According to transition-state theory on rev-vdW-DF2//r2SCAN+rVV10, the reaction AlMe3 → C3H8Al* + H* (by C-H scission; AlMe3 = trimethylaluminium) at a full inhibitor layer of butanethiol (bound by BuSH → C4H9S* + ½ H2; 5.7 per nm²), less one molecule per cell, on bare Ru(0001) surface (1.57 nm² cell, gas at 10 Pa) (remark: not checked against measurements; from a constrained structure, not a true saddle; the top may be a constrained point on the way into the layer; with estimated vibrations) has an Arrhenius activation energy of the reaction from the adsorbed state at 250 °C of 0.29 eV, a log k (base 10, k in s⁻¹) for the surface reaction from the adsorbed state at 250 °C of 7.7 and a log10 γ (γ = reaction probability per collision) at 250 °C of -5.7.
At the transition-state theory on HSE06-D3(BJ)//r2SCAN+rVV10 level, the reaction O-H* + Hf(NO3)4 → O-Hf(NO3)3* + HNO3 at a full inhibitor layer of bis(dimethylamino)dimethylsilane (bound by SiMe2(NMe2)2 + H* → SiC4H12N* + C2H7N; 2.1 per nm²), less one molecule per cell, on amorphous SiO2 with 4.1 OH per nm² (1.45 nm² cell, gas at 10 Pa) (remark: not checked against measurements; one patch of a glass that a learned potential made; the reference layer relaxed to a lower form; the slab has a lower form; with estimated vibrations) shows an Arrhenius activation energy of the reaction from the adsorbed state at 250 °C of 0.26 eV, a log k (base 10, k in s⁻¹) for the surface reaction from the adsorbed state at 250 °C of 8.6, a log10(k_−1/s⁻¹) for the reverse step at 250 °C of 13.0 and a log10 γ (γ = reaction probability per collision) at 250 °C of -2.3.
According to transition-state theory on ωB97M-V//r2SCAN+rVV10, the reaction [C6H4N3]* + MoO2Cl2 → Cl* + [C6H4N3]MoO2Cl at a full inhibitor layer of benzotriazole (bound by benzotriazole + NH2* → C6H4N3* + NH3; 3.4 per nm²) on a-Si<sub>3</sub>N<sub>4</sub> with an areal density of 4.3 per nm² for NH<sub>2</sub> and 4.3 per nm² for NH (1.16 nm² cell, gas at 10 Pa) (remark: not checked against measurements; an unconfirmed saddle; its edge-sharing tetrahedra may be unusually reactive; one patch of a glass that a learned potential made; the slab has a lower form; with estimated vibrations) has an Arrhenius activation energy of the reaction from the adsorbed state at 400 °C of 1.46 eV, a log k (base 10, k in s⁻¹) for the surface reaction from the adsorbed state at 400 °C of 2.3, a log10(k_−1/s⁻¹) for the reverse step at 400 °C of 10.1 and a log10 γ (γ = reaction probability per collision) at 400 °C of -8.8.
At the transition-state theory on optB88-vdW//r2SCAN+rVV10 level, the reaction MoCl5 → MoCl4* + Cl* at a full inhibitor layer of 3-hexyne (bound by hexyne → C6H9* + ½ H2; 3.3 per nm²), less one molecule per cell, on bare Mo(110) (1.54 nm² cell, gas at 10 Pa) (remark: not checked against measurements; an unconfirmed saddle; with estimated vibrations) shows an Arrhenius activation energy of the reaction from the adsorbed state at 400 °C of 0.40 eV, a log k (base 10, k in s⁻¹) for the surface reaction from the adsorbed state at 400 °C of 10.2 and a log10(r<sub>fwd</sub> / s⁻¹) per site at 400 °C, reverse reaction neglected of 4.1.
At the transition-state theory on rev-vdW-DF2//r2SCAN+rVV10 level, the reaction AlMe2(OiPr) → AlC4H10O* + CH3* (AlMe2(OiPr) = isopropoxodimethylaluminium) at a full inhibitor layer of bis(dimethylamino)dimethylsilane (bound by SiMe2(NMe2)2 → SiC4H12N* + C2H6N*; 1.3 per nm²) on bare W(110) (1.48 nm² cell, gas at 10 Pa) (remark: not checked against measurements; from a constrained structure, not a true saddle; the top may be a constrained point on the way into the layer; with estimated vibrations) shows an Arrhenius activation energy of the reaction from the adsorbed state at 250 °C of 0.74 eV, a log k (base 10, k in s⁻¹) for the surface reaction from the adsorbed state at 250 °C of 3.6, a log10(k_−1/s⁻¹) for the reverse step at 250 °C of 1.9 and a log10(r<sub>fwd</sub> / s⁻¹) per site at 250 °C, reverse reaction neglected of -5.9.
At the transition-state theory on rev-vdW-DF2//r2SCAN+rVV10 level, the reaction O-H* + RuCpEt(CO)2 → O-RuEt(CO)2* + CpH (RuCpEt(CO)2 = dicarbonyl(cyclopentadienyl)(ethyl)ruthenium) on Cu<sub>2</sub>O(100) with 5.6 bridging OH/nm² (model of native copper oxide) (1.43 nm² cell, gas at 10 Pa) (remark: this method missed its lab check on sticking probabilities; a higher saddle may lie on the way) shows an Arrhenius activation energy of the reaction from the adsorbed state at 250 °C of 1.31 eV, a log k (base 10, k in s⁻¹) for the surface reaction from the adsorbed state at 250 °C of -0.6, a log10(k_−1/s⁻¹) for the reverse step at 250 °C of 11.4 and a log10 γ (γ = reaction probability per collision) at 250 °C of -13.1.
At the transition-state theory on rev-vdW-DF2//r2SCAN+rVV10 level, the reaction MoO2Cl2 → MoO2Cl* + Cl* at a full inhibitor layer of trimethoxy(propyl)silane (bound by Si(nPr)(OMe)3 + H* → SiC5H13O2* + CH4O; 2.5 per nm²) on amorphous HfO<sub>2</sub> film surface with an areal OH density of 6.7/nm² (1.19 nm² cell, gas at 10 Pa) (remark: not checked against measurements; from a constrained structure, not a true saddle; one patch of a glass that a learned potential made; the top may be a constrained point on the way into the layer; with estimated vibrations) shows an Arrhenius activation energy of the reaction from the adsorbed state at 400 °C of 0.48 eV, a log k (base 10, k in s⁻¹) for the surface reaction from the adsorbed state at 400 °C of 8.6 and a log10(r<sub>fwd</sub> / s⁻¹) per site at 400 °C, reverse reaction neglected of -2.2.
At the transition-state theory on r2SCAN+rVV10 level, the reaction O-H* + Hf(NMe2)4 → O-Hf(NMe2)3* + HNMe2 (Hf(NMe2)4 = tetrakis(dimethylamido)hafnium) at a full inhibitor layer of (dimethylamino)trimethylsilane (bound by SiMe3(NMe2) + H* → SiC3H9* + C2H7N; 3.0 per nm²) on hydroxylated m-ZrO<sub>2</sub>(-111) slab carrying 4.5 bridging OH per nm² (1.33 nm² cell, gas at 10 Pa) (remark: not checked against measurements; from a constrained structure, not a true saddle; with estimated vibrations) shows an Arrhenius activation energy of the reaction from the adsorbed state at 250 °C of 3.79 eV, a log10(A / s⁻¹) for the reaction from the adsorbed state at 250 °C of 7.1, a log k (base 10, k in s⁻¹) for the surface reaction from the adsorbed state at 250 °C of -29.4 and a log10 γ (γ = reaction probability per collision) at 250 °C of -42.9.
According to transition-state theory on rev-vdW-DF2//r2SCAN+rVV10, the reaction Ru(tmm)(CO)3 → Ru(tmm)(CO)2* + CO (Ru(tmm)(CO)3 = tricarbonyl(trimethylenemethane)ruthenium) on TiN(111), with a full layer of O in the places of the next N, and H on one O in three (0.93 nm² cell, gas at 10 Pa) (remark: this method missed its lab check on sticking probabilities; a structure isn't fully relaxed; an approximate top, which may be no true saddle; with estimated vibrations) has an Arrhenius activation energy of the reaction from the adsorbed state at 250 °C of 1.76 eV, a log k (base 10, k in s⁻¹) for the surface reaction from the adsorbed state at 250 °C of -4.0, a log10(k_−1/s⁻¹) for the reverse step at 250 °C of 5.5 and a log10 γ (γ = reaction probability per collision) at 250 °C of -16.5.
According to transition-state theory on r2SCAN+rVV10, the reaction RuO4 → RuO3* + O* at a full inhibitor layer of methanesulfonic acid (bound by MeSO3H → CH3SO3* + ½ H2; 5.4 per nm²), less one molecule per cell, on bare Cu(111) (1.48 nm² cell, gas at 10 Pa) (remark: not checked against measurements; the inhibitors move aside, over an unknown barrier; the reference layer relaxed to a lower form; with estimated vibrations) has an Arrhenius activation energy of the reaction from the adsorbed state at 250 °C of 1.01 eV, a log10(A / s⁻¹) for the reaction from the adsorbed state at 250 °C of 13.2, a log k (base 10, k in s⁻¹) for the surface reaction from the adsorbed state at 250 °C of 3.5, a log10(k_−1/s⁻¹) for the reverse step at 250 °C of 9.1 and a log10(r<sub>fwd</sub> / s⁻¹) per site at 250 °C, reverse reaction neglected of 3.4.
At the transition-state theory on r2SCAN+rVV10 level, the reaction [C5HF6O2]* + Mo(CO)6 → [C5HF6O2]Mo(CO)5* + CO at a full inhibitor layer of hexafluoroacetylacetone (enol) (bound by Hhfac + OH* → C5HO2F6* + H2O; 2.7 per nm²), less one molecule per cell, on amorphous Al<sub>2</sub>O<sub>3</sub> film surface with an areal OH density of 7.2/nm² (1.11 nm² cell, gas at 10 Pa) (remark: not checked against measurements; one patch of a glass that a learned potential made; the slab has a lower form; with estimated vibrations) shows an Arrhenius activation energy of the reaction from the adsorbed state at 250 °C of 1.77 eV, a log10(A / s⁻¹) for the reaction from the adsorbed state at 250 °C of 12.3, a log k (base 10, k in s⁻¹) for the surface reaction from the adsorbed state at 250 °C of -4.8, a log10(k_−1/s⁻¹) for the reverse step at 250 °C of 11.9 and a log10 γ (γ = reaction probability per collision) at 250 °C of -16.4.